Simulation summary

bare monoclinic HfO2(-111), surface O atom (bonded to 3 Hf, and to Ti of the adsorbate; 1.1 Å below the adsorbate-free surface's top heavy atom) beside the adsorbed product of the step Ti(OiPr)4 → Ti(OiPr)3* + OiPr*, coverage 0.76 per nm² by r²SCAN on r²SCAN+rVV10 geometries (remark: the product may have lower forms) => Bader charge of O (ground state) -1.32 e, Bader charge of O (with the core hole, counting its charge) -0.82 e